{"compound": "amorphous InGaZnO4 of low density (5.53 g/cm³)", "system": "O atom (neighbours Zn at 1.96 Å (which has 4 O), Zn at 1.98 Å (4 O), In at 2.06 Å (5 O)), defect-free, quenched sample 5, 1 eV broadening, energy scale calibrated to ZnO's measured peak", "method": "r2SCAN with a full core hole", "remark": "not checked against measurements; a learned potential made the glass", "O K-edge σ_abs at peak 1 of 2 [Mb]": 0.78, "O K-edge XAS peak cross-section (peak 2 of 2) [Mb]": 0.65}
{"compound": "amorphous Ga-Zn oxide (Ga:Zn = 1:2)", "system": "O atom (of a hydroxyl; neighbours Ga at 1.94 Å (which has 5 O), Ga at 2.03 Å (6 O), Zn at 2.10 Å (4 O); H at 0.973 Å; 0.97 Å from the defect) at interstitial H (charge +1; as a hydroxyl; nearest metals Ga at 2.5 Å, Zn at 2.6 Å, Zn at 2.7 Å, Ga at 2.8 Å and Zn at 3.0 Å), 1 eV broadening, energy scale calibrated to ZnO's measured peak", "method": "r2SCAN with half a core hole", "remark": "not checked against measurements; a learned potential made the glass; includes a lasting rearrangement of the glass", "O K-edge σ_abs at peak 1 of 3 [Mb]": 1.37, "O K-edge XAS peak cross-section (peak 2 of 3) [Mb]": 1.03, "O K-edge absorption cross section at the 3rd of 3 peaks [Mb]": 0.80}
{"compound": "amorphous In-Ga-Zn-O (In:Ga:Zn = 2:3:1)", "system": "O atom (neighbours Ga at 1.94 Å (which has 4 O), Ga at 2.00 Å (4 O), In at 2.16 Å (6 O), In at 2.52 Å (6 O); 1.98 Å from the defect) at an O vacancy (charge 0; the missing O was bonded to 1 In and 2 Ga; nearest metals In at 1.6 Å, Ga at 1.8 Å, Ga at 2.1 Å, In at 2.9 Å and In at 3.6 Å), convolved with a 1 eV broadening function, energies calibrated on the observed peak of ZnO", "method": "r2SCAN with half a core hole", "remark": "not checked against measurements; a learned potential made the glass", "O K-edge σ_abs at peak 1 of 4 [Mb]": 1.03, "O K-edge XAS peak cross-section (peak 2 of 4) [Mb]": 1.18, "O K-edge absorption cross section at the 3rd of 4 peaks [Mb]": 0.52, "O K-edge NEXAFS peak height (absolute cross section, 4th of 4 peaks) [Mb]": 0.48}
{"compound": "indium gallium oxide (amorphous, 1 In per 1 Ga)", "system": "O atom (neighbours In at 2.09 Å (which has 5 O), In at 2.13 Å (6 O), Ga at 2.19 Å (5 O), In at 2.23 Å (6 O)), lower-energy rearrangement of defect-free quenched sample 2, with a broadening of 1 eV, photon energies calibrated to the peak measured for ZnO", "method": "r2SCAN with half a core hole", "remark": "not checked against measurements; a learned potential made the glass", "O K-edge σ_abs at peak 1 of 2 [Mb]": 1.22, "O K-edge XAS peak cross-section (peak 2 of 2) [Mb]": 1.07}
{"compound": "indium gallium oxide (amorphous, 1 In per 2 Ga)", "system": "O atom (neighbours Ga at 1.83 Å (which has 4 O), Ga at 1.86 Å (4 O), In at 2.17 Å (5 O); 2.64 Å from the defect) at an O vacancy (charge 0; the missing O was bonded to 2 In and 2 Ga; nearest metals Ga at 1.5 Å, In at 1.8 Å, In at 2.2 Å, Ga at 2.5 Å and Ga at 3.7 Å), convolved with a 1 eV broadening function, energies calibrated on the observed peak of ZnO", "method": "r2SCAN with half a core hole", "remark": "not checked against measurements; a learned potential made the glass", "O K-edge σ_abs at peak 1 of 4 [Mb]": 0.76, "O K-edge XAS peak cross-section (peak 2 of 4) [Mb]": 1.40, "O K-edge absorption cross section at the 3rd of 4 peaks [Mb]": 0.97, "O K-edge NEXAFS peak height (absolute cross section, 4th of 4 peaks) [Mb]": 0.82}